First-principles data

Calculations on antimony tetroxide (P4<sub>2</sub>/mnm, tetragonal) with PBEsol (remark: doubtful) yield a relative energy vs. the C2/c polymorph of 206.2 meV/atom.

Calculations on β-quartz silica with non-SCC DFTB (tight binding) yield a relative energy vs. the C2/c polymorph of 4.72 meV/atom.

With r²SCAN, we obtain for tantalum pentoxide (Cmmm, orthorhombic) a relative energy vs. the C2/c polymorph of 13.72 meV/atom.

With LDA, we obtain for β-quartz germanium dioxide (P6<sub>2</sub>22, hexagonal) (remark: doubtful: it includes the strain energy of another functional's geometry) a relative energy vs. the C2/c polymorph of 32.35 meV/atom.

With r²SCAN, we obtain for fluorite-type tin dioxide (remark: doubtful: it includes the strain energy of another functional's geometry) a relative energy vs. the C2/c polymorph of -53.59 meV/atom.

Calculations on ilmenite-type magnesium metagermanate (R-3, rhombohedral) with r²SCAN (remark: doubtful: it includes the strain energy of another functional's geometry) yield a relative energy vs. the C2/c polymorph of -19.67 meV/atom.

With SevenNet-l3i5 (machine-learned potential), we obtain for CoCdO<sub>3</sub> (Pnma, orthorhombic) a relative energy vs. the C2/c polymorph of 42.06 meV/atom.

With WC, we obtain for AgSe (Cccm, orthorhombic) (remark: doubtful: it includes the strain energy of another functional's geometry) a relative energy vs. the C2/c polymorph of 41.55 meV/atom.

Calculations on ilmenite-type lithium tantalate with PBEsol (remark: doubtful: it includes the strain energy of another functional's geometry) yield a relative energy vs. the C2/c polymorph of -10.24 meV/atom.

With WC, we obtain for paraelectric lithium niobate a relative energy vs. the C2/c polymorph of -29.29 meV/atom.

With r²SCAN, we obtain for niobium pentoxide (P2<sub>1</sub>/m, monoclinic) (remark: doubtful: it includes the strain energy of another functional's geometry) a relative energy vs. the C2/c polymorph of 64.52 meV/atom.

Calculations on TiVO4 (Pmn21) with PET-OMat-S (machine-learned potential) yield a relative energy vs. the C2/c polymorph of -10.20 meV/atom.

Calculations on Hf2N2O (C2/m) with PBEsol yield a relative energy vs. the C2/c polymorph of -14.49 meV/atom.